Computed values

CsCo2Se3 [Cmcm, #63] / r²SCAN+rVV10 / Co quadrupolar coupling constant CQ (absolute value) 33.1 MHz / Co NQR frequency ν_NQR (highest line) 6.57 MHz
Ca2NpVO6 [P21/c] / r²SCAN+U / V quadrupolar coupling constant CQ (absolute value) 8.48 MHz / V NQR frequency ν_NQR (highest line) 1.80 MHz